{"formula": "Hf(OMe)4 adsorbed on bare Cu(111)", "case": "associative (non-dissociative) adsorption at 1.14 nm⁻²", "xc": "r2SCAN+rVV10", "shortest Hf(adsorbate)-Cu(surface) bond length [Å]": 2.81, "shortest O(adsorbate)-Cu(surface) bond length [Å]": 2.02, "largest change in Hf–O bond distance upon adsorption [Å]": 0.142, "largest change in C–O bond distance upon adsorption [Å]": 0.028}